First-principles data

Crystal & Case & Method & Remark & Result \\
\hline
GaMe3 adsorbed on bare β-Si3N4(10-10) & molecular adsorption, coverage 0.76 nm⁻² & HSE06-D3//r²SCAN+rVV10 & not checked against measurements; partly dissociated, with a bond stretched by over 18%; at best metastable, as a reacted form is lower in r2SCAN+rVV10 & adsorption energy (negative if bound) -1.56 eV \\
Hf$_{0.5}$Zr$_{0.5}$O$_2$ (Pca2₁) doped with Ce at 12.5% of the cation sublattice & (111) film, 0% biaxial strain, Hf$_{14}$Zr$_{14}$Ce$_4$O$_{64}$ SQS cell, homogeneous polarization switching via Pbcm with O crossing the cation planes & r²SCAN+rVV10 & not checked against measurements & activation barrier for ferroelectric switching 148.4 meV per formula unit; relative energy of the reversed state (initial state = 0, dopants not redistributed) 0.1 meV per formula unit; spontaneous polarization P$_s$ (half the switched charge along c) 70.8 μC cm⁻²; P$_s$ along the film normal 41.2 μC cm⁻² \\